crystal  system  theory  remark  result
polar orthorhombic (Pca21) ZrO2 with La on 12.5% of the cation sites and W on 6.25% of the cation sites  unstressed, disorder represented by a single Zr26La4W2O64 quasirandom cell  r²SCAN+rVV10  -  mean static dielectric constant at fixed strain 29.6; clamped static relative permittivity along a (long axis) 23.1; low-frequency dielectric constant along [010], clamped cell 32.9; static dielectric constant parallel to the polarization axis c at constant strain 32.7
a bilayer of α-In2Se3-type In2S3 (fourfold side up) on α-In2Se3-type In2S3 (fourfold side down) sliding from AbBcA BaCcB to AbBcA CbAaC stacking  under a vertical pressure of 1 GPa, sites lettered from the bottom, anions in capitals  DFT (LDA)  not checked against measurements; a layer's own planes slip at some shifts, so it may keep its form only by symmetry; a change to the β form may be easier than sliding  interlayer sliding barrier 34.66 meV per unit cell; interlayer sliding barrier per unit area 2.736 meV/Å^2